DFT results

An O atom (bonded to 1 In, 1 Ga and 2 Zn; 3.86 Å from the defect) at interstitial H (charge -1; as a hydroxyl; nearest metals Zn at 2.4 Å, Zn at 2.5 Å, Zn at 2.6 Å, In at 3.3 Å and Ga at 3.4 Å) in amorphous InGaZnO4 of low density (5.53 g/cm³) was studied in HSE06 on r2SCAN geometries (remark: such values missed their lab check; a learned potential made the glass; it may ionize in a larger cell; metals trap two of the electrons, and in HSE06 such forms are almost never as stable as charge +1; includes a lasting rearrangement of the glass), where its ¹⁷O QCC (C_Q) equals -0.89 MHz. An O atom (bonded to 3 In and 1 Ga at 1.85 to 2.40 Å) in amorphous ternary oxide containing indium and gallium in a mole ratio of 1 to 1 (undefected host, quenched structure no. 4) was studied in HSE06 on r2SCAN geometries (remark: such values missed their lab check; a learned potential made the glass), where its ¹⁷O QCC (C_Q) equals 3.03 MHz. Within r2SCAN, an O atom (bonded to 1 In and 3 Zn at 1.95 to 2.05 Å) in amorphous In-Zn oxide (In:Zn = 1:3) (defect-free, quenched sample 2) (remark: such values missed their lab check; a learned potential made the glass) is found to have a ¹⁷O QCC (C_Q) of -1.63 MHz and a quadrupole asymmetry parameter η of 0.57. An O atom (bonded to 1 Ga and 3 Zn; 3.94 Å from the defect) at an O vacancy holding one H (charge +1; as H on metal; the missing O was bonded to 2 Ga and 1 Zn; nearest metals Ga at 1.8 Å, Zn at 1.9 Å, Zn at 2.5 Å, Ga at 3.2 Å and Zn at 3.6 Å) in amorphous ternary oxide containing gallium and zinc in a mole ratio of 1 to 2 was studied in HSE06 on r2SCAN geometries (remark: such values missed their lab check; a learned potential made the glass; includes a lasting rearrangement of the glass), where its ¹⁷O QCC (C_Q) equals -0.98 MHz.